DFT results

Task: estimate the DFT (r2SCAN) result for NbV2Mo in Pmma.
Answer: 4d-projected local density of states at the Fermi level per eV per niobium atom 0.73, 3d-projected local density of states at the Fermi level per eV per vanadium atom 1.17 and 4d-projected local density of states at the Fermi level per eV per molybdenum atom 0.52